orthorhombic AsBiS<sub>3</sub> [Pnma], (001) slab, 19.5-Å-thick slab | HISS | theoretical smallest direct gap 1.843 eV
triclinic ordered Ta<sub>0.5</sub>Nb<sub>0.5</sub>W<sub>2</sub> [P-1] | HSE06 | density of states within about 0.4 eV of the Fermi level 0.400 states/eV per atom | energy of mixing from TaW2 and NbW2 in the Cmcm structure 0.520 meV/atom
Y2RuNi3Si4 [P-4m2], Mn substituting for Ni (4-fold site), 1 in 12 | PET-OMat-S (machine-learned potential) | substitution energy 0.76 eV
ScZrN2 [R-3m], O substituting for N, 1 in 14 | r2SCAN | substitution energy -1.85 eV
tetragonal CsCuNa<sub>2</sub>S<sub>2</sub> [I4/mmm], (100) slab, 7.4-Å-thick slab | PBEsol | mean distance to the nearest neighbour 2.517 Å | distance between the film's outermost nuclei 5.309 Å | shortest distance between two atoms 2.090 Å
tetragonal Ca<sub>4</sub>Sr<sub>3</sub>Zn [P4/mmm] | r2SCAN+D3(BJ) (remark: doubtful: it includes the strain energy of another functional's geometry) | formation energy -0.02 eV/atom
rhombohedral F<sub>6</sub>NiRh [R-3], neutral vacancy on the F sublattice, 32 atoms per supercell | r2SCAN | net spin moment of the cell 11 μB | largest spin moment on one atom 1.816 μB
TaNiSi [R-3m], Al substituting for Si, 1 in 8 | r2SCAN | density of states within about 0.4 eV of the Fermi level 0.527 states/eV per atom
tetragonal ordered Cs<sub>0.5</sub>Na<sub>0.5</sub>MgBi [P4mm] | PET-MAD-S 1.6+D3(BJ) (machine-learned potential) | elastic constant C44 6.71 GPa | Poisson's ratio (Hill average) 0.252
monoclinic CoFeNi<sub>10</sub> [C2/m] | PBEsol (remark: doubtful: two programs disagree under PBEsol) | magnetic moment 0.88 μB/atom
MgZn2-type KNa<sub>2</sub>, (10-10) slab, 19.0-Å-thick slab | r2SCAN | mean distance to the nearest neighbour 3.915 Å | distance between the film's outermost nuclei 17.17 Å | shortest distance between two atoms 3.667 Å
hexagonal GaPd<sub>2</sub>Sr [P6<sub>3</sub>/mmc], neutral vacancy on the Sr sublattice, 32 atoms per supercell | r2SCAN | mean outward shift of the defect site's first shell of neighbours -0.004 Å | largest shift of a host atom 0.098 Å